Calculated properties

At the rev-vdW-DF2//r²SCAN+rVV10 level, the reaction NMe2* + H* → HNMe2 (ligand's removal by adsorbed hydrogen; following HNMe2 → NMe2* + H*) on Ir(111) clean surface (1.02 nm² surface cell) (remark: not checked against measurements) shows an E$_a$ of 0.59 eV, a ΔE‡_rev (adsorbed products) of 1.10 eV and an overall energy barrier including desorption (largest rise from any state to a later one) of 1.46 eV.
According to RPBE on rescaled r²SCAN geometries, a freestanding 1.49 nm (0001) film of ruthenium (Ru) (space group P6$_3$/mmc) (thickness of 7 atomic planes) (remark: not checked against measurements) has an E − E$_{bulk}$ per atom at 0 K of 0.277 eV atom⁻¹ and an effective surface energy γ$_{eff}$ at 0 K (excess energy per nominal area) of 2.40 J/m².
At the ωB97M-V//r²SCAN+rVV10 level, dicarbonyl(cyclopentadienyl)(ethyl)ruthenium adsorbed on a full inhibitor layer of (dimethylamino)trimethylsilane (bound by SiMe3(NMe2) + H* → SiC3H9* + C2H7N; 0.7 per nm²) on SiOCH, modeled as methylated amorphous SiO$_2$ with 2.8 Si-CH$_3$ and 1.4 OH per nm² (1.45 nm² supercell) (remark: not checked against measurements; one patch of a glass that a learned potential made; the slab may have a lower form) shows an adsorption energy for molecular (undissociated) adsorption, negative if favourable of -0.70 eV.
At the transition-state theory on rev-vdW-DF2//r²SCAN+rVV10 level, MoO2Cl2 adsorbed on a full inhibitor layer of butylphosphonic acid (bound by BuPO3H2 → PC4H10O3* + ½ H2; 5.6 per nm²), less one molecule per cell, on bare TiN(100) surface (1.78 nm² supercell) (remark: not checked against measurements; the adsorbed precursor is ionized, so this holds only at about one per cell; with estimated vibrations) shows a lg(k$_{des}$/s⁻¹), molecular desorption, T = 250 °C of 12.2.
At the RPBE + transition-state theory with r²SCAN vibrations level, a vacancy on the lanthanum sublattice (VLa) in Al$_2$La (space group Fd$\bar{3}$m) (remark: the same calculation in r2SCAN missed its lab check on diffusion in compounds) shows a log10(D$_{defect}$ / cm² s⁻¹) at 300 °C of -7.7.
At the r²SCAN+rVV10 level, B1-phase Al$_{0.75}$Sc$_{0.25}$N with Ge occupying 6.25% of the cation sites and 2.08% of the cation sites vacant for charge compensation (no applied stress, one SQS realization with cell contents Al$_{32}$Sc$_{12}$Ge$_3$N$_{48}$) shows a volume per cation of 18.24 Å3.
At the LAK + Boltzmann transport with a constant mean free path level, LiSr$_2$Ge$_3$ (space group Pnnm) (structure optimized with r2SCAN, axes chosen so that b > a > c) (remark: not checked against measurements) shows a transverse orbital magnetoresistance Δρ/ρ at Bλ = 100 T nm (averaged over three axes) of 1.6 %, a transverse orbital magnetoresistance Δρ/ρ at Bλ = 1000 T nm (averaged over three axes) of 78 %, a longitudinal Lorentz-force magnetoresistance Δρ/ρ$_0$ (three-axis mean, B × mean free path = 100 T nm) of 0.93 % and a longitudinal Lorentz-force magnetoresistance Δρ/ρ$_0$ (three-axis mean, B × mean free path = 1000 T nm) of 19 %.
At the ωB97M-V//ωB97X-D3(BJ) level, the gas-phase addition MoO2I2 + Si2H6 → MoO(SiH3O)(SiH3)I2 shows an Eckart transmission coefficient for the highest-energy transition state at 100 °C of 1, an Eckart transmission coefficient for the highest-energy transition state at 200 °C of 1, an Eckart transmission coefficient for the highest-energy transition state at 300 °C of 1 and an Eckart transmission coefficient for the highest-energy transition state at 400 °C of 1.
At the harmonic transition-state theory on r²SCAN+rVV10//rev-vdW-DF2 level, CH$_3$CH$_2$CH(ads) → CH$_3$CH$_2$C(ads) + H(ads) on Si-terminated C54-phase TiSi$_2$(111) (remark: the same calculation in rev-vdW-DF2 missed its lab check on barriers) shows a log10(k$_f$/s⁻¹) at 200 °C of 7.5, a log10(k$_f$/s⁻¹) at 300 °C of 8.5, a log10(k$_f$/s⁻¹) at 400 °C of 9.2 and a 300 °C reverse rate constant per site at unit coverages, log10(k/s⁻¹) of 8.4.
According to transition-state theory on PBEsol with r²SCAN+rVV10's prefactor, an isolated Cu adatom on W(110) with 25% Ag in the top layer (remark: not checked against measurements; the added element's arrangement is assumed) has a hopping rate per path in the easiest direction at 25 °C of 4.9 s⁻¹, a hopping rate per path in the easiest direction at 100 °C of 1100 s⁻¹, a hopping rate per path in the easiest direction at 250 °C of 500000 s⁻¹ and a hopping rate per path in the easiest direction at 400 °C of 1.5e+07 s⁻¹.
According to rev-vdW-DF2, tricarbonyl(1,3-cyclohexadiene)ruthenium adsorbed on Mo(110), with half a layer of O in threefold hollows (2×1) (coverage 0.89 per nm², intact) (remark: not checked against measurements; at best metastable, as a reacted form is lower in r2SCAN+rVV10) has an E$_{ad}$ (negative values indicate attraction to the surface) of -1.43 eV.
At the r2SCAN level, a Zn atom (bonded to 4 O; 3.52 Å from the defect) at an O vacancy (charge +2; the missing O was bonded to 1 In, 1 Ga and 1 Zn; nearest metals Zn at 1.7 Å, In at 2.3 Å, Ga at 2.3 Å, Ga at 3.3 Å and Zn at 3.5 Å) in amorphous InGaZnO$_4$ with a low mass density of 4.75 g cm⁻³ (remark: not checked against measurements; a learned potential made the glass; without the cell's charged background, about 0.2 eV higher per unit of positive charge; with the core hole its sign may differ) shows a Zn 1s BE shift (initial state only) vs. mean Zn BE of the defect-free film of 0.61 eV and a Zn 1s binding energy shift in the initial-state approximation, relative to the same atom without the defect of 0.18 eV.
At the PBEsol on r²SCAN+rVV10 geometries level, a free-standing (110) film of 10 cation layers cut from zinc blende (F-43m) AlN (indices based on a 4.4 × 4.4 × 4.4 Å unit cell, 2×2 supercell, coverage of 3 HF per 54 Å² on each side) (remark: not checked against measurements; sensitive to the arrangement of H) shows an absolute vacuum-level difference between the two surfaces of 0.00 eV.
According to PBEsol on HSE06 geometries, an arsenic dopant on an aluminum site (AsAl) in sapphire (aluminum oxide) (charge -3, spin 1/2, about C1 symmetry, nucleus: O with 3 Al at 1.81 to 1.85 Å and 1 As at 1.99 Å, 1.99 Å from the atom with the most spin) (remark: this charge is never the stable one) has a ¹⁷O A$_{iso}$ of -47.9 MHz, a uniaxial hyperfine constant b of the oxygen-17 nucleus (A∥ = a + 2b) of -10.1 MHz, a ¹⁷O C$_Q$ of -1.41 MHz and a spin density integrated over the atom's Voronoi cell of 0.072 electrons.
At the r²SCAN+rVV10 level, polar orthorhombic (space group No. 29) Hf$_{0.5}$Zr$_{0.5}$O$_2$ with Ca on 3.12% of cation sites, compensating V_O on 1.56% and uncompensated V_O on 1.56% of O sites (zero pressure, single Zr$_{16}$Hf$_{15}$CaO$_{62}$ SQS realization, uniform (no nucleation or domain walls) switching via Pbcm with through-plane O displacement past the cations) (remark: not checked against measurements) shows a polarisation switching barrier of 148.6 meV per formula unit, a total energy change on polarization reversal with the dopant configuration frozen of 9.2 meV per formula unit and a ferroelectric polarization P$_s$ along c, half of the total reversal 2P_s of 66.5 μC cm⁻².
According to DD-r²SCAN, the phosphorus-vacancy pair (PSi–VO) in zircon-type hafnium silicate (most stable geometry for each charge state) (remark: not checked against measurements) has a lowest of the three principal elastic dipole components, charge -3, Fermi level pinned to the VBM (positive = lattice dilation) of -0.2 eV, an elastic dipole P$_{mid}$ (intermediate eigenvalue, positive for outward expansion of the crystal), charge -3, E$_F$ = VBM of 15.2 eV and a largest principal elastic dipole component, q = -3, Fermi level referenced to and set at the VBM (positive sign for lattice dilation) of 25.3 eV.